DFT results

LC-ωPBE-D3(BJ)/SMD//B3LYP-D4 predicts that the aqueous cleavage of the Si-N bond of Si(OH)F2-NHSiH3 (a cluster model of silicon nitride) by H2PO4⁻ (3 further explicit waters, etchant at 1 mol/L, associative path) (remark: this method missed its lab check) has a Gibbs free energy of the reactant complex relative to the separated reactants at 25 °C of 1.6 kJ mol⁻¹, an activation free energy from the separated reactants to the first transition state (Si–O bond formation) at 25 °C of 11.9 kJ mol⁻¹, a Gibbs energy change from the separated reactants to the first intermediate (adduct) at 25 °C of 0.5 kJ mol⁻¹, a Gibbs free energy of the second transition state (H transfer) relative to the separated reactants at 25 °C of 15.6 kJ mol⁻¹, a free energy of intermediate 2 (an adduct) with respect to the isolated reactants at 25 °C of -9.4 kJ mol⁻¹ and a ΔG(TS3, Si–N cleavage) vs. separated reactants at 25 °C of 11.9 kJ mol⁻¹.
GGA-PBEsol predicts that the band of the O-H stretch of weakly hydrogen-bonded OH bonded to Si (the higher in wavenumber of 2 such; one mode per cell) at the reacting site before the step O-Hf(C5H5)2Cl* + H2O → O-Hf(C5H5)2(OH)* + HCl (earlier: HfCp2Cl2 binds at O-H and loses Cl as HCl) on α-cristobalite SiO<sub>2</sub>(101) slab bearing 4.9 single silanols (≡Si-OH) per square nanometer of surface (cell area 1.6 nm²) (remark: not checked against measurements) has a surface-normal component of the infrared intensity per cell of 5.7 km/mol.
optB88-vdW//rev-vdW-DF2 gives the reaction Si2Cl6* → 2 SiCl3* on Co/Si-terminated CoSi(100) precovered with 1.9 (Cp) per nm² (surface cell area 1.56 nm²) (remark: the same calculation in rev-vdW-DF2 missed its lab check on clean surfaces' barriers; the barrier may be far too high, as the path may not begin at the reactant's lowest pose; the clean surface's value is doubtful; the clean surface's cell may differ in width) a difference in gas-referenced transition-state energy between the covered and clean surfaces (covered − clean) of 0.87 eV.
HSE06 ΔSCF gives an O atom (bonded to 1 W at 1.78 Å and 2 Zn at 2.07 to 2.30 Å; bonded to the added W; 5.3 Å into the amorphous InGaZnO4 from the interface) at W on Ga's site with added H (charge +4; 6.7 Å into the amorphous InGaZnO4 from the interface) in a stack of a-Al<sub>2</sub>O<sub>3</sub> on a-InGaZnO<sub>4</sub> (remark: atoms' shifts narrowly missed their lab check; one small model of the interface; includes a wider rearrangement of the stack) an O 1s BE shift (reference: mean peak position inside the amorphous InGaZnO<sub>4</sub>, defect absent) of 1.39 eV.
r²SCAN ΔSCF on r²SCAN+rVV10 geometries gives a C atom (bonded to H and 2 C, and to 3 W of the surface) of intact adsorbed Mo(C6H6)2 on bare W(110) surface (surface concentration Γ = 0.88 nm⁻²) (remark: not checked against measurements; partly dissociated, with a bond stretched by over 18%) a core-level C 1s binding-energy shift (relative to C bonded to H, 2 C and Mo in gaseous Mo(C6H6)2, after adding the adsorbate-free surface's work function) of -0.15 eV, an initial-state part of the C 1s shift (relative to C bonded to H, 2 C and Mo in gaseous Mo(C6H6)2, after adding the adsorbate-free surface's work function) of 2.35 eV and a final-state (screening) part of the C 1s shift (relative to C bonded to H, 2 C and Mo in gaseous Mo(C6H6)2, after adding the adsorbate-free surface's work function) of -2.50 eV.
HSE06 ΔSCF on r²SCAN+rVV10 geometries predicts that a surface S atom (bonded to Ge, and to Mo of the adsorbate; 0.1 Å above the adsorbate-free surface's top heavy atom) beside the adsorbed product of the step S-H* + MoO2Cl2 → S-MoO2Cl* + HCl on Ge(100)-(2×1), with one SH and one H on each dimer, and every SH on the same side of the row (coverage 0.78 per nm²) (remark: its lab check passed, but had no case like this; the product may have lower forms; less sure, as electrons probably drifted into a level that the hole pulls down) has a S 2p3/2 binding energy (referenced to the vacuum level of the adsorbate-free surface, calibrated to one measured line) of 167.12 eV.
PBEsol on HSE06+D3(BJ) geometries gives an O vacancy (charge 0; 6.2 Å into the amorphous HfO2 from the interface; nearest its centre are Hf at 2.1 Å, Hf at 2.1 Å and O at 2.4 Å) in a stack of amorphous HfO2 on monolayer WS2 (remark: atoms' shifts narrowly missed their lab check; one small model of the interface) an average initial-state Hf 4f BE shift due to the defect for 2 atoms 2.1 Å from its center of -0.05 eV, a defect-induced initial-state O 1s CLS of a single atom at 2.4 Å from the centre of the defect of 0.15 eV, a defect-induced initial-state Hf 4f CLS of a single atom at 2.5 Å from the centre of the defect of 0.03 eV, a defect-induced initial-state O 1s CLS of a single atom at 2.6 Å from the centre of the defect of 0.08 eV, an average initial-state O 1s BE shift due to the defect for 2 atoms 2.7 Å from its center of 0.11 eV and a defect-induced initial-state Hf 4f CLS of a single atom at 2.8 Å from the centre of the defect of -0.06 eV.
r²SCAN gives interstitial O in amorphous In-Ga-Zn oxide (In:Ga:Zn = 1:3:2) (at a site where it rests at charge 0 as a peroxide ion, with O bonded to Ga at 1.94 Å, Ga at 2.12 Å, and O bonded to Zn at 2.02 Å, Ga at 2.16 Å, Zn at 2.19 Å) (remark: a learned potential made the glass; not checked against measurements, and a related check on crystals missed; one site in one model) a (0/2−) level relative to the valence band maximum of 0.08 eV.
PBEsol on r²SCAN geometries predicts that substitutional Au on the Al site in cubic OsAl (Pm-3m) (remark: not checked against measurements) has a solution energy of Au relative to bulk Au and bulk Al of 2.72 eV.
r²SCAN ΔSCF predicts that an In atom (with a share of the trapped electrons; neighbours O at 2.10, 2.25, 2.26 and 2.44 Å; nearest metal In at 3.04 Å; 1.68 Å from the defect) at an O vacancy (charge 0; the missing O was bonded to 4 In; nearest metals In at 1.7 Å, In at 2.3 Å, In at 2.6 Å, In at 2.7 Å and Ga at 2.9 Å) in amorphous In-Ga oxide (In:Ga = 3:1) (remark: not checked against measurements; a learned potential made the glass; it may ionize in a larger cell) has an In 3d XPS binding energy shift vs. the mean over In atoms in the defect-free film of -0.60 eV.
scalar-relativistic r²SCAN predicts that a pair of neutral Lu and Hg atoms in vacuum (lowest electronic state found, interaction energy divided by the bare nuclear Coulomb repulsion) (remark: not checked against measurements) has a φ(r = 2.8 Å) of -1.09e-05.
HSE06 gives interstitial O in amorphous Ga-Zn oxide (Ga:Zn = 2:1) (mean over 4 sites with 2 Ga + 1 Zn around the defect's anion) (remark: a learned potential made the glass; not checked against measurements; a lower hop is often missed) a lowest single-hop barrier (charge -2, the spare oxide ion moves on) of 1.12 eV.
PBEsol on r²SCAN geometries gives an N vacancy (0.3 Å outside the electrode's outer plane; nearest its centre are O at 1.1 Å, Ta at 2.0 Å and Ta at 2.1 Å) in a stack of TaN(001)–amorphous HfO<sub>2</sub>–TaN(001) junction with O added at an areal density of 4.8 nm⁻² (remark: atoms' shifts narrowly missed their lab check; one small model of the interface; the stack has a lower, rebuilt form; includes a wider rearrangement of the stack; atoms move off their sites) an initial-state N 1s BE shift due to the defect for the atom with the lower of 2 distinct values 3.2 Å from its center of -0.27 eV, a defect-induced chemical shift of the nitrogen 1s binding energy (initial state, one atom, higher-valued of 2 environments at 3.2 Å from the defect centre) of 0.06 eV, a defect-induced initial-state N 1s CLS of a single atom at 3.3 Å from the centre of the defect of -0.08 eV and an average initial-state N 1s BE shift due to the defect for 2 atoms 3.4 Å from its center of 0.03 eV.
PBEsol ΔSCF on r²SCAN+rVV10 geometries gives a surface Pt atom (bonded to 9 Pt, and to C of the adsorbate; 0.1 Å above the adsorbate-free surface's top heavy atom; one of 5 alike) beside the adsorbed product of the step W(CO)6 → W(CO)5* + CO* on bare Pt(111) (coverage 0.94 per nm²) (remark: its lab check passed, but had no case like this; the program warned about the relaxation's electronic state; the product may have lower forms) a Pt 4f7/2 core-level binding energy (CLBE, Fermi-level reference, aligned to one measured peak) of 71.11 eV and a Pt 4f7/2 core-level shift with respect to the substrate line of 0.05 eV.
r²SCAN+rVV10 predicts that a shorted capacitor of wurtzite AlN (0001) between WSi2(110) electrodes (8 cation planes thick, tetragonal WSi2 strained to fit the film, abrupt single-domain model, polarized from bottom to top, with one N vacancy in the outermost layer at the bottom interface, one per 75 Å², neutral cell, planes counted from the interface that the polarization points away from) (remark: not checked against measurements; an electrode reconstructed) has a layer-projected DOS at the Fermi energy, cation layer 1 of 0.0090 per eV per cation, a layer-projected DOS at the Fermi energy, cation layer 2 of 0.00054 per eV per cation, a layer-projected DOS at the Fermi energy, cation layer 3 of 5.7e-05 per eV per cation, a layer-projected DOS at the Fermi energy, cation layer 4 of 9.9e-06 per eV per cation, a layer-projected DOS at the Fermi energy, cation layer 5 of 3.2e-05 per eV per cation and a layer-projected DOS at the Fermi energy, cation layer 6 of 0.00044 per eV per cation.
RPBE//rev-vdW-DF2 predicts that CH<sub>3</sub> adsorbed on Al-terminated θ-CuAl<sub>2</sub>(001) precovered with 2.2 hfac per nm² (1.83 nm² cell, hfac: hexafluoroacetylacetonate) (remark: the same calculation in rev-vdW-DF2 missed its lab check on clean surfaces; the surface itself rearranges; the layer rearranges into a lower form than its reference; the search may have missed a lower arrangement of the layer) has an adsorption energy E<sub>ads</sub> (negative = bound) of -1.71 eV.
PBEsol on r²SCAN geometries predicts that vacancy-assisted Fe migration in cubic PtAl<sub>2</sub> (platinum dialuminide) (Fm-3m) (replacing aluminum, with an aluminum-site vacancy as its partner) (remark: the same calculation in r2SCAN missed its lab check) has an activation energy of diffusion at a fixed vacancy concentration of 0.94 eV.
r²SCAN+rVV10 gives the reaction Si-O + H2 → Si-H + H-O of one molecule with one Si-O bond in Zn<sub>2</sub>SiO<sub>4</sub> in non-crystalline form (for one 1.6 Å Si–O bond chosen for a low-energy transition state, attacked Si bonded to 4 O, leaving O bonded to 1 Si and 1 Zn with a bond angle of 109°) (remark: this method missed its lab check on reaction energies; a learned potential made the glass; other bonds change too; the search is unsure in glasses with a metal; reducing the cations instead may be far more favourable) a reaction energy relative to the gas-phase molecule and the pristine glass (negative = exothermic) of 0.42 eV.
PBE0-D3(BJ)//ωB97X-D3(BJ) gives the gas-phase dissociative electron attachment e⁻ + SbH2(NHtBu) → SbH(NHtBu) + H⁻ (remark: not checked against measurements) a thermochemical threshold at 0 K of 1.97 eV.
LDA gives Zn/Nb-substituted BaZrO<sub>3</sub> in the perovskite structure (1 Zr-site Zn and 2 Zr-site Nb per 8 f.u.) (stress-free P4/m structure, most stable ordering found, pseudocubic frame with a ≤ b ≤ c) (remark: the same calculation in r2SCAN+rVV10 missed its lab check) an a-axis soft-mode frequency of 114 1/cm, a b-axis soft-mode frequency of 74 1/cm, a frequency of the c-polarised soft phonon of 74 1/cm, a soft-mode fraction of the ionic dielectric constant along a of 0.36, a soft-mode share of the b-axis lattice permittivity of 0.21 and a ratio of the soft-mode dielectric strength to the ionic permittivity along c of 0.21.
transition-state theory with Eckart tunneling on PW6B95-D3(BJ)//ωB97X-D3(BJ) gives the gas-phase silylation Cu(acac)2 + SiHCl<sub>3</sub> → Cu(SiCl<sub>3</sub>)(acac) + Hacac (Hacac: acetylacetone (enol), acac: acetylacetonate) (remark: not checked against measurements) a common logarithm of the high-pressure limiting rate coefficient in cm³ molecule⁻¹ s⁻¹ at 100 °C of -32.0, a common logarithm of the high-pressure limiting rate coefficient in cm³ molecule⁻¹ s⁻¹ at 200 °C of -28.5, a common logarithm of the high-pressure limiting rate coefficient in cm³ molecule⁻¹ s⁻¹ at 300 °C of -26.1 and a common logarithm of the high-pressure limiting rate coefficient in cm³ molecule⁻¹ s⁻¹ at 400 °C of -24.4.
LAK on r²SCAN geometries gives an O atom (bonded to 1 In and 3 Zn; 2.41 Å from the defect) at interstitial H (charge -1; as H on metal; nearest metals Zn at 1.6 Å, Zn at 1.7 Å, In at 3.0 Å, Zn at 3.0 Å and In at 3.1 Å) in amorphous In-Zn oxide (In:Zn = 1:3) (remark: such values missed their lab check; a learned potential made the glass; the structure isn't a minimum in HSE06; usually not the lowest form at this charge) a ¹⁷O quadrupolar coupling constant C_Q of -2.94 MHz.
r²SCAN predicts that the vacancy–Pd complex (V<sub>Zr</sub>–Pd<sub>Zr</sub>) in rock salt zirconium nitride (at the global minimum of its migration energy profile) (remark: a rival form or path lies close; not checked against measurements) has an Ω<sub>rel</sub> of 0.7 Å^3.
r²SCAN predicts that an O atom (bonded to 4 In; 2.74 Å from the defect) at an O vacancy holding one H (charge +1; as H on metal; the missing O was bonded to 3 In and 1 Zn; nearest metals In at 2.1 Å, In at 2.2 Å, In at 2.6 Å, Zn at 3.3 Å and In at 3.4 Å) in amorphous oxide of In and Zn in the atomic ratio 5:1 (remark: not checked against measurements; a learned potential made the glass; without the cell's charged background, about 0.2 eV higher per unit of positive charge; with the core hole its sign may differ) has a ΔE<sub>B</sub>(O 1s, initial state) with respect to the pristine-film O average of 0.53 eV and an initial-state contribution to the O 1s binding energy shift, referenced to the same atom with no defect present of 0.09 eV.